Crystal  Space group  Case  Theory  Density of states N(E) averaged over approximately E_F ± 0.4 eV [states/eV per atom]
GaNi4Zr  F-43m, cubic  neutral v_Ni defect, 24-atom cell  GGA-PBEsol  0.818